{"formula": "ReFeB", "sg": "#62", "xc": "PBE", "net moment [μB per atom]": 0.00}
{"formula": "Sn2OI2", "sg": "Ibam", "xc": "r2SCAN+rVV10", "net moment [μB per atom]": 0.00}
{"formula": "YMn2B2", "sg": "#139", "xc": "r2SCAN", "net moment [μB per atom]": 0.00}
{"formula": "Rb5Ca2Y5Se12", "sg": "#6", "xc": "r2SCAN+rVV10", "net moment [μB per atom]": 0.00}
{"formula": "Ba2MnUO6", "sg": "Fm-3m", "xc": "r2SCAN", "net moment [μB per atom]": 0.50}
{"formula": "Rb2RuTaO6", "sg": "#74", "xc": "r2SCAN+rVV10", "net moment [μB per atom]": 0.00}
{"formula": "Ta12Os4PdSe2", "sg": "I4/mmm", "xc": "r2SCAN+rVV10", "net moment [μB per atom]": 0.00}
{"formula": "CuMnSeI", "sg": "#25", "xc": "r2SCAN+rVV10", "net moment [μB per atom]": 0.00}
{"formula": "LiSrGaAs2", "sg": "#67", "xc": "r2SCAN", "net moment [μB per atom]": 0.00}
{"formula": "CuW3TeI5", "sg": "#2", "xc": "r2SCAN", "net moment [μB per atom]": 0.00}
{"formula": "Na3PdO2", "sg": "Ibam", "xc": "r2SCAN", "net moment [μB per atom]": 0.00}
{"formula": "Ra2VWO6", "sg": "#225", "xc": "r2SCAN+U", "net moment [μB per atom]": 0.00}